When Nb2CN (C2/m) is calculated with PBE, the density of states N(E) averaged over approximately EF ± 0.2 eV is 0.365 states/eV per atom.
When the (10-10) surface of MoC (P63/mmc) (7.5 Å film) is calculated with PBE, the density of states N(E) averaged over approximately EF ± 0.2 eV is 0.397 states/eV per atom.